Computed values

Task: estimate the LAK on r2SCAN geometries result for a Zn atom (bonded to 4 O; to 5 O without the defect; 3.63 Å from the defect) at an O vacancy holding one H (charge +1; as H on metal; the missing O was bonded to 2 In and 1 Ga; nearest metals In at 2.0 Å, In at 2.2 Å, Ga at 2.9 Å, Ga at 3.1 Å and Zn at 3.2 Å) in amorphous InGaZnO4 of low density (5.53 g/cm³) (remark: such values missed their lab check; a learned potential made the glass).
Answer: C_Q (e²qQ/h) of ⁶⁷Zn -21.0 MHz